Pca2_1 HfO2 (011) slab in vacuum (8 cation layers), polar direction c, strained -1.5% along both in-plane directions, compensating ions added per 36 Å² cell: 1 OH⁻ on the positive side, 1 H⁺ on the negative side
functional: r2SCAN+rVV10
remark: not checked against measurements
in-plane stress along the cell's 5.15 Å edge (of the equally strained bulk crystal, positive if tensile): -7.04 GPa
in-plane stress perpendicular to the cell's 5.15 Å edge (of the equally strained bulk crystal, positive if tensile): -5.90 GPa
in-plane shear stress magnitude along the cell's 5.15 Å edge (of the equally strained bulk crystal): 0.01 GPa
surface stress along the cell's 5.15 Å edge (positive if tensile): -0.07 N/m
surface stress perpendicular to the cell's 5.15 Å edge (positive if tensile): 4.49 N/m
magnitude of the shear surface stress along the cell's 5.15 Å edge: 0.10 N/m